| formula | symmetry | system | method | remark | result |
|---|---|---|---|---|---|
| a-In-Ga-O (cation ratio In:Ga = 1:1) | - | O atom (bonded to 2 In and 1 Ga; 3.64 Å from the defect) at interstitial H (charge +1; as a hydroxyl; nearest metals Ga at 2.4 Å, Ga at 2.5 Å, In at 2.6 Å, In at 2.6 Å and In at 2.7 Å) | LAK on r2SCAN geometries | such values missed their lab check; a learned potential made the glass; the sign means little, as η is near 1 | quadrupole coupling C_Q of ¹⁷O 3.40 MHz |
| α-Al₂O₃ | R3̄c | zinc-copper pair (Zn_Al–Cuᵢ), charge +1, spin 1/2, about C1 symmetry, nucleus: O with 4 Al at 1.91 to 2.10 Å and 1 Cu at 1.97 Å, 1.97 Å from the atom with the most spin | DD-PBE0 on HSE06 geometries | - | isotropic ¹⁷O hyperfine coupling a -31.2 MHz; axial ¹⁷O hyperfine coupling b (A∥ = a + 2b) -12.0 MHz; quadrupole coupling eQVzz/h of ¹⁷O 1.99 MHz; net spin on the atom (in its Voronoi cell) 0.060 electrons |
| free-standing (111)-cut slab of Pbca TiO₂ (brookite) containing 4 layers of metal atoms | - | indexed on a 9.2 × 5.4 × 5.1 Å cell, with 4 HF taken up on each face per 74 Å² cell | r2SCAN+rVV10 | not checked against measurements; sensitive to the arrangement of H | magnitude of the difference between its faces' vacuum levels 0.01 eV; change in ionisation energy from the bare film (from the bulk band edge, mean of both faces) 0.52 eV |
| amorphous In-Ga-Zn oxide (In:Ga:Zn = 1:4:1) | - | O atom (neighbours Ga at 1.82 Å (which has 3 O), Ga at 1.84 Å (4 O); 2.78 Å from the defect) at an O vacancy (charge 0; the missing O was bonded to 1 In and 2 Ga; nearest metals Ga at 1.6 Å, Ga at 1.7 Å, In at 2.0 Å, Ga at 3.0 Å and Ga at 3.3 Å), 1 eV broadening, energy scale calibrated to ZnO's measured peak | LAK with a full core hole on r2SCAN geometries | not checked against measurements; a learned potential made the glass | peak cross-section of the O K-edge absorption (1st of 5 peaks) 0.62 Mb; peak cross-section of the O K-edge absorption (2nd of 5 peaks) 0.87 Mb; peak cross-section of the O K-edge absorption (3rd of 5 peaks) 1.00 Mb; peak cross-section of the O K-edge absorption (4th of 5 peaks) 0.48 Mb; peak cross-section of the O K-edge absorption (5th of 5 peaks) 0.38 Mb |
| zinc-blende GaP | F-43m | Si on Ga's site next to Zn on Ga's site, in its lowest form at each charge | HSE | not checked against measurements | relaxation volume (charge 0) -4.6 Å³; slope of the formation energy with tensile biaxial strain in the (001) plane (charge 0, minimum over orientations) 25 meV/%; slope of the formation energy with tensile biaxial strain in the (001) plane (charge 0, maximum over orientations) 31 meV/%; slope of the formation energy with tensile strain under uniaxial stress along [110] (charge 0, minimum over orientations) 12 meV/%; slope of the formation energy with tensile strain under uniaxial stress along [110] (charge 0, maximum over orientations) 15 meV/% |
| vitreous Si₂N₂O | - | reaction Si-O + H2S → Si-SH + H-O of one molecule with one Si-O bond, at one 1.64 Å bond picked as typical, with the attacked Si bonded to 1 O and 3 N, and the leaving O to 2 Si at an angle of 133° to the bond | PBE0-D3(BJ) on r2SCAN+rVV10 geometries | a learned potential made the glass; the attacked bond doesn't fully break | calculated gap of the cell at Γ (at the transition state) 5.06 eV; calculated gap of the cell at Γ (in the product) 5.03 eV |
| amorphous InGaZnO4 of low density (5.53 g/cm³) | - | Zn atom (bonded to 5 O; 2.73 Å from the defect) at two interstitial H from a split H2 (charge 0; as one H on metal and a hydroxyl; the metals nearest to either H are Zn at 1.6 Å, Ga at 2.4 Å, Zn at 2.5 Å, Ga at 2.6 Å and Zn at 2.7 Å) | r²SCAN | such values missed their lab check; a learned potential made the glass | quadrupole coupling C_Q of ⁶⁷Zn -22.2 MHz; field-gradient asymmetry η 0.74 |
| F interstitial in amorphous Ga-Zn-O (Ga:Zn = 1:2) | - | Fermi level at the conduction band minimum, against ½F2 | HISS | a learned potential made the glass; not checked against measurements | standard deviation over sites of the formation energy (charge -1) 0.26 eV |
| amorphous In-Ga-Zn-O (In:Ga:Zn = 2:1:1) | - | Ga atom (bonded to 4 O; 3.83 Å from the defect) at interstitial H (charge -1; as H on metal; nearest metals In at 1.8 Å, In at 2.7 Å, Zn at 2.8 Å, Zn at 2.9 Å and Zn at 3.5 Å) | r²SCAN | such values missed their lab check; a learned potential made the glass; usually not the lowest form at this charge; the sign means little, as η is near 1 | quadrupole coupling C_Q of ⁷¹Ga 16.8 MHz; field-gradient asymmetry η 0.92 |
| bare GaAs(110) | - | C atom (bonded to O and Co; one of 2 alike) of intact adsorbed CoCp(CO)2, coverage 0.74 per nm² | PBEsol ΔSCF on r2SCAN+rVV10 geometries | its lab check passed, but had no case like this; less sure, as electrons probably drifted into a level that the hole pulls down | core-level C 1s binding energy (from the vacuum level of the adsorbate-free surface, calibrated to one measured line) 292.46 eV |
| amorphous In-Zn oxide (In:Zn = 1:1) | - | Zn atom (bonded to 4 O; 3.26 Å from the defect) at an O vacancy with one H 4.1 Å away (charge -1; as H on metal; the missing O was bonded to 2 In and 2 Zn; the metals nearest to the vacant site are Zn at 1.6 Å, In at 1.8 Å, In at 2.5 Å, In at 3.1 Å and Zn at 3.3 Å) | LAK on r2SCAN geometries | such values missed their lab check; a learned potential made the glass; metals trap two of the electrons, and in HSE06 such forms are almost never as stable as charge +1 | quadrupole coupling C_Q of ⁶⁷Zn 19.9 MHz |
| hexagonal La2O3 | P-3m1 | F on O's site next to N on O's site, charge 0, on the O site with 6 La at 2.73 Å and the O site with 4 La at 2.37 to 2.45 Å, atom: F with 6 La at 2.75 to 2.87 Å, 5 O at 3.03 to 3.08 Å and 1 N at 3.18 Å, part of the defect | r2SCAN ΔSCF | such values missed their lab check, which had only other elements | core-level F 1s binding-energy shift (relative to F on O's site at charge +1) -0.17 eV; initial-state part of the F 1s shift (relative to F on O's site at charge +1) -0.15 eV; final-state (screening) part of the F 1s shift (relative to F on O's site at charge +1) -0.02 eV |
| amorphous In-Zn oxide (In:Zn = 2:1) | - | In atom (bonded to 5 O at 2.08 to 2.16 Å), defect-free, quenched sample 7 | HSE06 on r2SCAN geometries | such values missed their lab check, which had only other elements; a learned potential made the glass | quadrupole coupling C_Q of ¹¹⁵In -80 MHz |
| step in which adsorbed Ni(CH₂CHCH₂) and adsorbed O react to give adsorbed Ni(CH₂CHCH) and adsorbed OH on Ni(111) | - | - | harmonic transition-state theory on r2SCAN+rVV10//rev-vdW-DF2 | the same calculation in rev-vdW-DF2 missed its lab check on barriers | log10 of the forward rate constant in s⁻¹ (200 °C, per site at unit coverages) 2.9; log10 of the forward rate constant in s⁻¹ (300 °C, per site at unit coverages) 4.5; log10 of the forward rate constant in s⁻¹ (400 °C, per site at unit coverages) 5.6; log10 of the backward rate constant in s⁻¹ (300 °C, per site at unit coverages) 3.4 |
| hydroxylated m-ZrO₂(1̄11) surface bearing 2.3 terminal and 2.3 bridging OH plus 2.3 H₂O per nm² | - | reaction O-H* + ZrCp(NMe2)3 → O-Zr(C5H5)(NMe2)2* + HNMe2 (first ligand exchange), 1.33 nm² cell | r2SCAN+rVV10 | not checked against measurements; includes a rearrangement after desorption | desorption energy of the gaseous product -0.29 eV |
| monoclinic HfO2 | P21/c | Sn on Hf's site next to a vacancy of O, charge -2, on the O site with 3 Hf at 2.04 to 2.14 Å, atom: Hf with 6 O at 2.05 to 2.27 Å, 2.0 Å from the defect | r2SCAN ΔSCF | such values missed their lab check, which had only other elements; the frozen core may make Hf's shifts 10 to 20% too large; less sure, as charge may have moved towards the hole | core-level Hf 4f binding-energy shift (relative to the perfect crystal) -0.85 eV; final-state (screening) part of the Hf 4f shift (relative to the perfect crystal) -0.65 eV |
| pristine Ge(100) in the p(2×2) buckled-dimer reconstruction after an uptake of 6.3 Cl atoms nm⁻² | - | recoil ejection of Cl from the surface, kick along the outward normal to the Cl atom, which has 1 Cl-Ge bond to the surface and is outermost, 1.28 nm² cell at 0 K, one trajectory after a recoil of 4.026 eV | r2SCAN molecular dynamics | - | greatest force pulling the Cl back 2.43 eV/Å; rise of the Cl at the greatest force 0.58 Å; angle of its flight from the normal (as the Cl comes clear) 24 degrees; kinetic energy of its lateral motion (as the Cl comes clear) 0.06 eV; kinetic energy of the slab (as the Cl comes clear) 0.19 eV; largest displacement in the slab (as the Cl comes clear) 0.48 Å |
| wurtzite AlN | P6₃mc | osmium atom occupying an aluminum lattice site (OsAl), charge +2, spin 1/2, about Cs symmetry, nucleus: N with 1 Os at 1.94 Å and 3 Al at 1.94 to 1.95 Å, 1.94 Å from the atom with the most spin | DD-PBE0 on HSE06 geometries | - | isotropic ¹⁴N hyperfine coupling a -0.70 MHz; axial ¹⁴N hyperfine coupling b (A∥ = a + 2b) 1.61 MHz; net spin on the atom (in its Voronoi cell) 0.018 electrons |
| cubic Sc₂O₃ | Ia3̄ | fluorine-fluorine pair (FO–FO), in its lowest form at each charge | HSE | not checked against measurements | change in formation energy at a hydrostatic volume change of -1.5% (charge 0) 90 meV; change in formation energy at a hydrostatic volume change of +1.5% (charge 0) -92 meV; change in formation energy at -2% biaxial strain in the (001) plane in the most favourable orientation (charge 0) 53 meV; change in formation energy at +2% biaxial strain in the (001) plane in the most favourable orientation (charge 0) -178 meV; change in formation energy at -1% strain under uniaxial stress along [110] in the most favourable orientation (charge 0) 8 meV; change in formation energy at +1% strain under uniaxial stress along [110] in the most favourable orientation (charge 0) -58 meV |
| Si₃H₈_ad → SiH₃SiH₂_ad + SiH₃_ad on I-precovered Mo₃Si(110) (Si-term., 5.9 I_ad/nm²) | - | 1.35 nm² cell | optB88-vdW//rev-vdW-DF2 | the same calculation in rev-vdW-DF2 missed its lab check on clean surfaces' barriers; it may split as it lands; the layer rearranges into a higher form than its reference, and a lower one may exist; no saddle, and the path may rise further | energy of the proposed path's top above the adsorbed reactant 1.74 eV |
| B-Ta₂O₅ | - | cobalt atom occupying a tantalum lattice site (CoTa) | DD-RSH-CAM | this method missed its lab check on levels | emission width at 300 K (hole capture at charge -3) 0.75 eV |
| gaseous carbonyl fluoride (COF2) | - | F atom (bonded to C; one of 2 alike), isolated molecule | CCSD(T) with a fixed core hole on r2SCAN+rVV10 geometries | - | core-level F 1s binding-energy shift (relative to F bonded to H in gaseous HF) 1.25 eV |
| 4H-SiC | P6₃mc | magnesium-oxygen pair (Mg_Si–Oᵢ), 4H polytype, charge -1, spin 1/2, on the quasi-cubic site of Si, about Cs symmetry, nucleus: Si with 1 O at 1.63 Å and 3 C at 1.84 to 1.85 Å, 2.63 Å from the atom with the most spin | HSE | the isotropic part lacks core polarization | isotropic ²⁹Si hyperfine coupling a -57.0 MHz; axial ²⁹Si hyperfine coupling b (A∥ = a + 2b) -4.23 MHz |
| commensurately grown Si₀.₅Ge₀.₅ on the (001) surface of silicon | - | Ge atom (bonded to 1 Si at 2.41 Å and 2 Ge at 2.46 to 2.53 Å; 2.0 Å from the defect's centre; 2.0 Å into the Si0.5Ge0.5 from the interface) at a Si vacancy (charge -1; spin moment 1 μB; 0.7 Å into the Si0.5Ge0.5 from the interface) in a stack | PBEsol ΔSCF on HSE06 geometries | atoms' shifts narrowly missed their lab check; one small model of the interface | initial-state part of the Ge 2p shift (relative to the mean line inside the Si0.5Ge0.5 without the defect) -0.49 eV; final-state (screening) part of the Ge 2p shift (relative to the mean line inside the Si0.5Ge0.5 without the defect) -0.20 eV |